1. cobalt monoboride (CoB) (space group Pnma, no. 62), (110) facet, film thickness 3.9 Å: MVS DOS near EF (about ±0.2 eV) 0.666 states/eV per atom, electron spin polarization in an energy window around EF -82.02 %, maximum site-projected spin moment 1.300 μB
2. silicon diphosphide (SiP₂), germanium replacing phosphorus (Ge_P) (site 2 of 4) in a sheet, 1 in every 32 substituted: DFT-HSE06 electron affinity 5.07 eV
3. CaLaZn (space group I4mm), (100) surface, 3.6 Å film: DFT-HSE06 (remark: doubtful) DOS near EF (about ±0.2 eV) 0.985 states/eV per atom
4. Sr₃Zn₃Ga (space group P1̄, no. 2), copper replacing zinc (Cu_Zn) (next to 2 Zn), 1 in every 12 substituted: r2SCAN+SOC DOS near EF (about ±0.4 eV) 0.623 states/eV per atom
5. Ti₄C₂AsSe (space group P6̄m2, no. 187): WC DOS near EF (about ±0.4 eV) 0.481 states/eV per atom
6. AuInSb (space group P3m1): DFT-PBEsol volume per atom 24.1 Å³ per atom
7. Sc₃Ru₂NiSn₃ (space group P6̄2m, no. 189): TASK DOS near EF (about ±0.2 eV) 0.580 states/eV per atom
8. Mg₂HfSnO₆ (space group R3, no. 146), lutetium replacing hafnium (Lu_Hf), 1 in every 4 substituted: DFT-r2SCAN calculated max. energy gap near EF 4.381 eV, calculated occupied-unoccupied gap 0.000 eV
9. AlIn₂Ga₅As₇Sb (space group Pm, no. 6): DFT-PBEsol formation energy from the elements -0.23 eV per atom
10. BaPdGe2 (space group R-3m), (10-10) surface, 12.4 Å film: DFT-PBEsol work function φ 3.49 eV
11. MgAg₂Cu (space group I4̄m2, no. 119): EAM (force field) (remark: without LO-TO splitting) highest-frequency Γ mode without LO–TO splitting 296 cm⁻¹
12. MnPt₇ (space group I4/mmm, no. 139), neutral vacancy on the manganese sublattice (V_Mn), periodic cell with 32 atoms: HSE03 DOS near EF (about ±0.4 eV) 0.777 states/eV per atom, electron spin polarization in an energy window around EF -11.88 %, maximum site-projected spin moment 4.487 μB
13. strontium arsenide (Sr₃As₂) (space group Immm, no. 71), (010) facet, film thickness 6.0 Å: DFT (LDA) specific surface energy 0.55 J m⁻²
14. GaGe₂Bi (space group I4̄2d, no. 122): DFT-r2SCAN volume per atom 27.5 Å³ per atom
15. MgLaNO (space group Pca2₁, no. 29), (100) facet, film thickness 8.5 Å: DFT-HSE06 electron affinity 1.44 eV
16. CaAg2In5 (space group Immm), Cu substituting for Ag, 1 in 6: r2SCAN+SOC (remark: doubtful: it includes the strain energy of another functional's geometry) energy of substitution 0.08 eV
17. Fe₂CoNi₄ (space group I4/mmm, no. 139), (110) facet, film thickness 3.5 Å: DFT-r2SCAN average nearest-neighbor distance ⟨dNN⟩ 2.369 angstrom, slab thickness d between the centres of the outermost atoms 1.982 angstrom, smallest interatomic separation 2.319 angstrom
18. Rh2NiSn (space group Fm-3m), (110) surface, 4.3 Å film: DFT-PBEsol DOS near EF (about ±0.2 eV) 1.334 states/eV per atom, electron spin polarization in an energy window around EF -44.58 %, maximum site-projected spin moment 0.834 μB
19. A15 Ti₃Au, sodium replacing gold (Na_Au), 1 in every 8 substituted: GAM (remark: doubtful: it includes the strain energy of another functional's geometry) energy of substitution 3.88 eV
20. Cd₆SSe₄Te (space group Cm, no. 8), neutral vacancy on the cadmium sublattice (V_Cd) (site 2 of 6), relative to the pure elements, supercell of 36 atoms: DFT (LDA) (remark: doubtful: it includes the strain energy of another functional's geometry) defect formation enthalpy ΔHf 3.21 eV
21. In₂Ga₃Al₃P₈ (space group Pm, no. 6), neutral vacancy on the aluminum sublattice (V_Al) (site 1 of 3), periodic cell with 32 atoms: MS1 calculated max. energy gap near EF 1.405 eV, calculated occupied-unoccupied gap 0.000 eV
22. ordered Hf₀.₅Zr₁.₅S₃ (space group C2/m, no. 12), carbon replacing sulfur (C_S) (site 2 of 2), 1 in every 18 substituted: AM05 (remark: doubtful: it includes the strain energy of another functional's geometry) energy of substitution 3.04 eV
23. Ir8Al7Co (space group Fd-3m), far pair: r2SCAN+rVV10 DOS near EF (about ±0.4 eV) 0.173 states/eV per atom, electron spin polarization in an energy window around EF -0.04 %, M_tot per cell 4.88 μB, maximum site-projected spin moment 2.035 μB
24. La₆AlTe₂ (space group P6̄2m, no. 189), (101̄0) facet, film thickness 22.4 Å: DFT-PBEsol specific surface energy 0.78 J m⁻²